DFT results

diamond-cubic Ge in No. 227, S–Sn defect pair (S_Ge–Sn_Ge), at the measured lattice, charge +2, atom: Ge with 3 Ge at 2.45 to 2.46 Å and 1 S at 2.50 Å, 2.5 Å from the defect; r²SCAN ΔSCF (remark: such values missed their lab check; one k-point can split like atoms by about 0.3 eV); initial-state term of ΔEB(Ge 2p) (defective minus perfect crystal): 1.04 eV
zinc-blende SiGe, Au substituting for Si (Au_Si), an ordered alloy, charge -1, atom: Ge with 3 Si at 2.35 to 2.42 Å and 1 Au at 2.46 Å, 2.5 Å from the defect; r²SCAN ΔSCF (remark: such values missed their lab check; the ground state's spin is unsure; one k-point can split like atoms by about 0.3 eV); initial-state term of ΔEB(Ge 2p) (defective minus perfect crystal): -0.34 eV